First-principles data

Within DFT-r2SCAN, monoclinic Ca2GdRuO6 (Pc, no. 7) is found to have a hole effective mass along the b axis of 3.1 m0, a m* of holes at 8° from the a-axis of 4.2 m0 and a valence-band hole effective mass at an angle of 8° to the reciprocal axis c* of 12 m0. Within DFT-HSE06, monoclinic InAsSe3 (C2/m, no. 12) is found to have a calculated E_g of 0.9 eV. Within DFT-r2SCAN, Co6GeB2 (Immm) is found to have a number of electrons in occupied 3d states per Co atom of 7.8, an occupied Co 3d band centre relative to E_F of -2.54 eV, a number of electrons in occupied 4s states per Ge atom of 1.4, an occupied Ge 4s band centre relative to E_F of -10.45 eV, a number of electrons in occupied 4p states per Ge atom of 3.1 and an occupied Ge 4p band centre relative to E_F of -5.16 eV. rhombohedral ordered Hf0.8Ti0.2N (R-3m, no. 166) was studied in DFT-r2SCAN, where its minimum Ti–N interatomic distance equals 2.19 Å and its minimum Hf–N interatomic distance equals 2.22 Å. trigonal HoFeTeO6 (P-31c, no. 163) was studied in r²SCAN+U shifted to the HSE06 gap, where its long-wavelength index of refraction equals 1.95, its electronic contribution to the dielectric constant equals 3.80, its optical constant n at 589 nm equals 1.99, its optical anisotropy Δn in the long-wavelength limit equals 0.081, its Δn(589 nm) equals 0.091 and its Abbe no. equals 30. Within DFT-r2SCAN, tetragonal FePt4Cu3 (P4/mmm, no. 123) is found to have a DOS at E_F with SOC of 0.35 per eV per atom and a cohesive energy with SOC of 4.85 eV atom⁻¹. C13H10BrN3O3 (P-1) was studied in r²SCAN+rVV10, where its number of electrons in occupied 2p states per C atom equals 2.6, its occupied C 2p band center relative to the valence band maximum equals -5.09 eV, its number of electrons in occupied 1s states per H atom equals 0.7, its occupied H 1s band center relative to the valence band maximum equals -5.66 eV, its number of electrons in occupied 2p states per O atom equals 4.5 and its occupied O 2p band center relative to the valence band maximum equals -3.50 eV. orthorhombic CsAgNiF5 (Imma, no. 74) was studied in r²SCAN+U shifted to the HSE06 gap, where its long-wavelength index of refraction equals 1.74, its electronic contribution to the dielectric constant equals 3.03, its optical constant n at 589 nm equals 1.97, its optical anisotropy Δn in the long-wavelength limit equals 0.201, its Δn(589 nm) equals 0.335 and its direct-transition absorption onset at α = 1 × 10⁴ cm⁻¹ equals 2.19 eV. Within DFT-r2SCAN, Na5CuO2S (P4/mmm) is found to have a dE_g/dP of 63.1 meV/GPa, a calculated band gap volume deformation potential of -2.59 eV, a calculated dE_g^dir/d ln V of -2.79 eV and a bulk modulus B of 41.1 GPa. orthorhombic Ta7Mo5 (Cmmm, no. 65) was studied in DFT-r2SCAN, where its imaginary dielectric function ε_2 (interband only) at 0.5 eV equals 66, its imaginary dielectric function ε_2 (interband only) at 0.75 eV equals 39, its imaginary dielectric function ε_2 (interband only) at 1 eV equals 29, its imaginary dielectric function ε_2 (interband only) at 1.25 eV equals 23, its imaginary dielectric function ε_2 (interband only) at 1.5 eV equals 22 and its imaginary dielectric function ε_2 (interband only) at 2 eV equals 22. orthorhombic Ca2Ir2GaAl (Ibam, no. 72) was studied in DFT-r2SCAN, where its single-crystal elastic constant C44 equals 34.9 GPa, its single-crystal elastic constant C55 equals 36.6 GPa and its single-crystal elastic constant C66 equals 35.5 GPa. Within DFT-r2SCAN, hexagonal Ta3AlB8 (P6/mmm, no. 191) is found to have a maximum ρλ over the transport axes of 16.3 ×10⁻¹⁶ Ω m².